H-Si(100) surface (2×1, 1 H on each dimer atom), etch step (*Si)2(*SiH)SiF + HF(g) + H2O(g) → (*Si)2SiF2 + *SiH2 + H2O(g) (HF breaking the Si-Si dimer bond, with H2O as the proton's relay; doped with P; P in place of a subsurface Si, two bonds from the site), simulation cell of 1.18 nm² | r2SCAN+rVV10 (remark: not checked against measurements; a state is metallic, and so sensitive to the k-mesh; for very heavy doping, and the dopant's effect is uncertain by about 0.1 eV) | reaction energy ΔEr (free reactants → free products): -1.42 eV | reaction energy from separated reactants to adsorbed products: -1.63 eV | desorption energy E_des of the volatile product: 0.21 eV
bare monoclinic HfO2(-111), Si atom (in SiH3; bonded to 3 H, and to O of the surface) of reacted Si2H6 (split into SiH3 (on O) and SiH3 (on Hf)), coverage 0.76 per nm² | HSE06 ΔSCF on r2SCAN+rVV10 geometries (remark: its lab check passed, but had no case like this; other products may be lower) | silicon 2p3/2 ionisation energy referred to the adsorbate-free surface's vacuum level after calibration against a single measured line: 107.01 eV